DFT results

Task: estimate the r2SCAN+rVV10 result for the reaction Si-O + CH3OH → Si-OCH3 + H-O of one molecule with one Si-O bond in glassy SiO2 (at one 1.62 Å bond picked as typical, with the attacked Si bonded to 4 O, and the leaving O to 2 Si at an angle of 142° to the bond, in the product) (remark: a learned potential made the glass).
Answer: distance from the attacked Si to the leaving O 3.24 Å, distance from the attacked Si to the molecule's O 1.60 Å, distance from the molecule's O to the transferred H 2.63 Å and distance from the leaving O to the transferred H 0.97 Å

Q: What does HSE06 on r2SCAN+rVV10 geometries give for tetragonal (P42/nmc) Hf0.5Zr0.5O2 with Ge on 6.25% of the cation sites (clamped to the polar phase's (111) plane at -1% biaxial strain, in its own lowest orientation, one quasi-random Hf15Zr15Ge2O64 cell) (remark: the same calculation in r2SCAN+rVV10 missed its lab check; the tetragonal cell is distorted, and is tetragonal only on average)?
A: The energy relative to the polar Pca21 film is -18.1 meV per formula unit.

Q: What does ωB97M-V//ωB97X-D3(BJ) give for gaseous SnH2(tBu) (name: (tert-butyl)dihydridotin) (remark: not checked against measurements)?
A: The vertical ionization energy is 7.57 eV, the adiabatic ionization energy is 6.83 eV, the vertical electron affinity is 1.25 eV, the adiabatic electron affinity is 1.84 eV and the anion vertical detachment energy is 2.23 eV.

Q: What does rev-vdW-DF2 with HSE06 band edges give for La_In in wurtzite indium nitride in #186 (with the pure elements as reservoirs) (remark: an unsure finite-size correction; not checked against measurements)?
A: The formation energy with Fermi level in mid gap is -2.22 eV and the most stable charge with Fermi level in mid gap is 0.00 e.

Q: What does DD-PBE0 on HSE06 geometries give for Ga_i in monoclinic gallium oxide (charge +2, spin 1/2, about Cs symmetry, nucleus: Ga with 4 O at 1.86 to 2.00 Å and 1 Ga at 2.49 Å, part of the defect, 2.49 Å from the atom with the most spin) (remark: this charge is never the stable one)?
A: The quadrupole coupling eQVzz/h of ⁶⁹Ga is -21.0 MHz and the net spin on the atom (in its Voronoi cell) is 0.177 electrons.

Q: What does rev-vdW-DF2//r2SCAN+rVV10 give for the ligand transfer F* + BCl3 → Cl* + BFCl2, which hands Cl to a top Hf atom (originally bonded to 5 F and 3 O) on HfO2(-111) (monoclinic, fluorinated surface, 18.3 F/nm²) (1.31 nm² cell) (remark: not checked against measurements; a surface atom is also pulled from its site; the starting site has a lower form; the surface is metastable, as it has a lower form)?
A: The reaction energy (from the separated reactants to the adsorbed products, before desorption) is -0.23 eV.

Task: estimate the r²SCAN result for carbon (C) in #227 (under a constant hydrostatic tension of 2 GPa, in shear on (111) along [11-2], other stresses relaxed, stress and strain counted from the hydrostatic state).
Answer: strain enthalpy (at 1.4% shear strain) 1.8 meV/atom, strain enthalpy (at 3.5% shear strain) 11.1 meV/atom, strain enthalpy (at 7% shear strain) 43.3 meV/atom, strain enthalpy (at 10.5% shear strain) 95.0 meV/atom, strain enthalpy (at 14% shear strain) 164.2 meV/atom and strain enthalpy (at 17.5% shear strain) 249.0 meV/atom

Task: estimate the PBEsol result for a single Ir adatom at a B-type step on Ir(111) with 50% Ta in the edge row, at every other site (remark: the same calculation in r2SCAN+rVV10 missed its lab check on barriers; the added element's arrangement is assumed).
Answer: hopping barrier on the upper terrace 0.468 eV, hopping barrier along the step's foot 1.136 eV, barrier for descending the step by a hop, from its upper edge 0.487 eV, Ehrlich-Schwoebel barrier by a hop (descent saddle less terrace saddle) -0.602 eV, barrier for descending the step by exchange, from its upper edge 0.408 eV and Ehrlich-Schwoebel barrier by exchange (descent saddle less terrace saddle) -0.682 eV

Task: estimate the PBEsol result for La5Ni2Al3 in #63 (r2SCAN structure, axes b < c < a).
Answer: ballistic conductance per area (across the (001) plane) 0.289 ×10¹⁵ S/m², ballistic conductance per area (across the (100) plane) 0.257 ×10¹⁵ S/m², ballistic conductance per area (across the (010) plane) 0.242 ×10¹⁵ S/m², ballistic conductance per area (across the (110) plane) 0.247 ×10¹⁵ S/m², ballistic conductance per area (across the (101) plane) 0.284 ×10¹⁵ S/m² and ballistic conductance per area (across the (011) plane) 0.259 ×10¹⁵ S/m²

Q: What does r2SCAN+rVV10//rev-vdW-DF2 give for HCOOH* + Cl* → HCOO* + HCl* over Rh(111) at an Cl precoverage of 6.0 per nm² (1.01 nm² cell) (remark: the same calculation in rev-vdW-DF2 missed its lab check on clean surfaces' barriers; the slab's lower magnetic state isn't used)?
A: The activation barrier from the separately adsorbed reactants is 0.92 eV, the reverse activation barrier from the separately adsorbed products is 0.50 eV and the energy of the transition state less that on the clean surface, both relative to the gas is 0.59 eV.

Q: What does ωB97M-V//ωB97X-D3(BJ) give for gaseous RhCp(CO) (name: carbonyl(cyclopentadienyl)rhodium) (remark: a ground state's spin is unsure)?
A: The change in the cation's energy on relaxing from the neutral's geometry is -0.27 eV and the change in the anion's energy on relaxing from the neutral's geometry is -0.32 eV.

Q: What does HSE06 on r2SCAN geometries give for an In atom (bonded to 6 O; 3.77 Å from the defect) at an O vacancy holding one H (charge -1; as H on metal; the missing O was bonded to 1 In, 1 Ga and 1 Zn; nearest metals Ga at 1.4 Å, In at 1.7 Å, Zn at 2.2 Å, Zn at 3.3 Å and In at 3.5 Å) in non-crystalline InGaZnO4 (remark: such values missed their lab check, which had only other elements; a learned potential made the glass; metals trap two of the electrons, and in HSE06 such forms are almost never as stable as charge +1)?
A: The quadrupole coupling C_Q of ¹¹⁵In is -276 MHz.